DFT results

Q: What does HSE06 (partly with r²SCAN force constants) + T-matrix and Boltzmann transport give for a chromium interstitial defect in cubic boron arsenide (space group F-43m) (charge state 0, 1×10²⁰ defects per cm³) (remark: the same calculation in r2SCAN missed its lab check; from a small supercell, whose images affect the defect strongly)?
A: The mean phonon-defect scattering rate at 1.5 THz (force-constant perturbation only) is 0.33 ns⁻¹, the mean phonon-defect scattering rate at 2 THz (force-constant perturbation only) is 1.2 ns⁻¹, the mean phonon-defect scattering rate at 3 THz (force-constant perturbation only) is 13 ns⁻¹, the mean phonon-defect scattering rate at 4 THz (force-constant perturbation only) is 130 ns⁻¹, the mean phonon-defect scattering rate at 6 THz (force-constant perturbation only) is 110 ns⁻¹ and the mean phonon-defect scattering rate at 8 THz (force-constant perturbation only) is 91 ns⁻¹.